Simulation summary

| Crystal | Space group | System | Method | Remark | Surface formation energy [J m⁻²] |
|---|---|---|---|---|---|
| Ta2C | Cmce | (010) slab | r2SCAN | - | 2.9 |
| Cd2TiGeO6 | P2_1/c | (010) slab | r2SCAN | - | 1.0 |
| ReAu11Bi6Sb12Te6 | P3 | (10-10) slab | r2SCAN | - | 0.4 |
| WIr | P4/mmm | (101) surface | r2SCAN | - | 2.9 |
| CsCl-type FeCo | - | (210) slab | r2SCAN | - | 2.9 |
| BaSrRu2Rh2As4 | P-4m2 | (001) surface, another cut | r2SCAN | - | 0.8 |
| Li4ZnTeO6 | C2 | (110) slab | r2SCAN | may be polar | 1.1 |
| ZrMnAl | Cmcm | (100) surface | r2SCAN | - | 1.9 |
| YAc8Sc7O24 | P-1 | (011) slab | r2SCAN | - | 1.2 |
| (CO2)(TeF6) | P2/m | (101) surface | r2SCAN+rVV10 | - | 0.1 |
| CuZr2O5 | P2_1/c | (100) slab | r2SCAN+U+rVV10 | - | 0.5 |
| NiP | Cmc21 | (311) surface, no spin | r2SCAN | - | 1.1 |
| Ru2Ir2Si3As | P2_1/c | (20-1) slab | r2SCAN | - | 1.8 |
| Na2Tl5Ag3Mg2Hg2S14 | C222 | (701) slab | r2SCAN | - | 0.4 |
| ScNiCu2 | Pmmn | (211) slab, no spin | r2SCAN | - | 1.8 |
| Zr3Si | P42/n | (111) surface | r2SCAN | - | 1.9 |